ωB97M-V/SMD//B3LYP-D4 with no outer waters gives aqueous-phase [Mg(C6H5O2)(H2O)4]+ (octahedral, singlet, ligand bound by 1 phenolic O and 1 phenolic OH, protonated at coordinated phenolic O; ligand, in any protonation state: catecholate) a Mg charge in Knizia's intrinsic atomic orbital scheme of 1.66 e, an intrinsic atomic orbital charge on the catecholate ligand of -0.87 e, a mean IAO fragment charge per aquo ligand of 0.05 e and a highest IAO charge on any H atom of 0.436 e.